Ba3ScHfZrO8F (Imma) was studied in HSE06 (on a learned potential's structures, which DFT didn't relax again where its forces were small, with any size correction from that potential's own relaxations, and in HSE06's lattice), where its HSE06 migration barrier of interstitial H along the lowest-energy path equals 0.46 eV.
GaCrSiO5 (P-1, triclinic) was studied in a search for hops corrected in HSE06 (with a learned potential, which alone relaxed some or all structures) (remark: here with no correction for the supercell's size), where its HSE06 migration barrier of interstitial H along the lowest-energy path equals 0.71 eV.